DFT results

* reactant complex of the gas-phase ligand exchange Ru(CH3)Cp(CO)2 + Zn(C2H5)2 → Ru(C2H5)Cp(CO)2 + Zn(C2H5)(CH3), 2S+1 = 1: ωB97X-D3(BJ) Zn-C internuclear distance for the bond formed in going from reactants to products 5.08 Å, MBO of the Zn–C bond that forms in the reaction 0.00